DFT results

At the MS2 level, cubic GaSb shows a theoretical direct gap Eg,dir of 0.426 eV. Measurements on it find a band gap of 0.68 eV (300 K). According to DFT (PBEsol), orthorhombic TiMoRuCo [Pmmm, orthorhombic] has a theoretical E_gap of 0.00 eV. At the DFT (PBE) level, monoclinic Ru2RhNi [P2/m, monoclinic] (under an applied pressure of 5 GPa) shows a density of electronic states g(E) within roughly 0.2 eV on either side of the Fermi level of 1.285 states/eV per atom and an average vF of 3.662 10⁵ m/s. According to RPBE, AuCuSn2 [R3] (+1% biaxial strain in the (0001) plane) has a volume of 23.0 Å³/atom. At the DFT (PBE) level, Cu2AlN2I [I-4m2] shows a density of electronic states g(E) within roughly 0.2 eV on either side of the Fermi level of 0.248 states/eV per atom. According to r2SCAN+SOC, trigonal SrGaAl2Si [P-3m1, trigonal] has a density of electronic states g(E) within roughly 0.2 eV on either side of the Fermi level of 0.294 states/eV per atom. At the DFT (PBE) level, tetragonal Zr2GeSiO8 [I-4, tetragonal] (-1% biaxial strain parallel to (100)) shows a unit cell dimension c of 10.55 Å, a crystallographic density Dx of 5.524 g/cm^3, a ⟨dNN⟩ of 1.798 Å, a minimum distance from Zr to its nearest neighbors of 2.119 Å, a maximum distance from Zr to its first-shell neighbors of 2.334 Å and an out-of-plane strain normal to (100) of 0.829 %. At the MACE-MPA-0 (machine-learned potential) level, monoclinic Nb2WTiO8 [Pm, monoclinic] (+1.6% (001) biaxial strain, out-of-plane dimension fixed) shows an E(ε) − E(0) of 5.836 meV/atom and an average in-plane normal stress (+ tensile, − compressive) of 4.534 GPa. According to rev-vdW-DF2, tetragonal PbGeO2 [P4/nmm, tetragonal] has a conduction-band effective mass of 0.37 m0. According to DFT (PBE), a 2D sheet of Zn2NBr (using the Zn2NCl cell parameters) (remark: doubtful) has a valence band maximum below the vacuum level of 4.05 eV. At the r2SCAN meta-GGA level, Mg4Cd3O7 [R-3m] shows a conduction-band effective mass of 0.29 m0. At the GFN1-xTB (tight binding) level, rhombohedral Ga4P2AsSb [R3m, rhombohedral] shows a Voigt–Reuss–Hill shear modulus of 12.32 GPa, a VRH Young's modulus of 34.66 GPa, a stiffness matrix element C11 of 79.72 GPa, a stiffness matrix element C12 of 68.83 GPa, a stiffness matrix element C13 of 34.53 GPa and a stiffness matrix element C33 of 120.0 GPa. At the DFT (PBEsol) level, monoclinic HfGeSi4N8 [Pm, monoclinic] (+1.5% uniaxial strain parallel to [010]) shows a volume of 11.9 Å³/atom. According to DFT-LDA, monoclinic ZnNSe3 [C2/m, monoclinic] has a density of electronic states g(E) within roughly 0.2 eV on either side of the Fermi level of 0.234 states/eV per atom. According to AM05, alpha-MoSi2 [I4/mmm] (+2% biaxial strain in the (110) plane) has a theoretical E_gap of 0.00 eV. At the SevenNet-0+D3(BJ) (machine-learned potential) level, orthorhombic Sr2ZrTiO6 [Amm2, orthorhombic] shows an E_f of -3.27 eV atom⁻¹. At the MACE-MPA-0 (machine-learned potential) level, Cd2SSe [R3m] (at 3 GPa) shows a volume of 26.6 Å³/atom. According to SevenNet-0 (machine-learned potential), ReFe3Ge8 [C222] (remark: doubtful: it relaxed to a cell whose proportions differ from the given one's by over 8%; without LO-TO splitting) has a highest optical phonon frequency at Γ of 187 1/cm. According to MACE-MPA-0 (machine-learned potential), Mg14ZrSn [Amm2] has an E_f of -0.03 eV atom⁻¹. According to EAM (force field), B2 NiAl [Pm-3m, cubic] (+2.4% uniaxial strain parallel to [001]) has a lowest ω_opt(Γ) (< 0 if imaginary) of 320.0 1/cm. At the DFT (PBEsol) level, a sheet of AlBP2 shows an electron affinity χ of 3.67 eV. At the DFT (PBE) level, Mg2CdZnO4 [P3m1] (+2.4% biaxial strain in the (11-20) plane) shows a unit cell dimension a of 3.410 Å, a unit cell dimension c of 11.16 Å, a crystallographic density Dx of 4.398 g/cm^3, a ⟨dNN⟩ of 2.034 Å, a minimum distance from Cd to its nearest neighbors of 2.184 Å and a maximum distance from Cd to its first-shell neighbors of 2.279 Å. At the DFT (PBEsol) level, orthorhombic CuVSSe [Pmm2, orthorhombic] (-1% biaxial strain parallel to (001)) shows a volume of 19.4 Å³/atom. According to PET-OMAD-S (machine-learned potential), cubic HfSi5N8 [F-43m, cubic] (remark: without LO-TO splitting) has a highest optical phonon frequency at Γ of 1059 1/cm.